{"compound": "trigonal Pt₂InSe₃", "space_group": "P3̄m1", "method": "vdW-DF3-opt2", "formation energy [eV per atom]": -0.43}
{"compound": "rhombohedral MgInGaO₄", "space_group": "R3m", "method": "r2SCANh", "formation energy [eV per atom]": -2.27}
{"compound": "orthorhombic PdIn₆Sn₂", "space_group": "Amm2", "method": "r2SCAN+rVV10", "formation energy [eV per atom]": -0.13}
{"compound": "trigonal Sr₅Ta₄O₁₅", "space_group": "P3̄c1", "method": "r²SCAN", "formation energy [eV per atom]": -3.33}